DFT results

formula; symmetry; theory; remark; ΔE (vs. P31c phase) [meV/atom]
willemite-II Si3N4; I-43d, cubic; PBE+D4; doubtful: it includes the strain energy of another functional's geometry; 70.11
Ge3N4; I-43d, cubic; PBE; -; 64.17